Simulation summary

[r2SCAN ΔSCF on r2SCAN+rVV10 geometries] Ru(0001) (clean surface), surface Ru atom (bonded to 9 Ru, and to P of the adsorbate; 0.1 Å above the adsorbate-free surface's top heavy atom) beside intact adsorbed PCl3, θ = 0.99 nm⁻² (remark: its lab check passed, but had no case like this; at best metastable, as a reacted form is lower): core-level Ru 3d5/2 binding energy (from the Fermi level, calibrated to one measured line) = 279.82 eV, core-level Ru 3d5/2 binding-energy shift (relative to the substrate's own line) = -0.17 eV, initial-state part of the Ru 3d5/2 shift (relative to the substrate's own line) = -0.29 eV, final-state (screening) part of the Ru 3d5/2 shift (relative to the substrate's own line) = 0.12 eV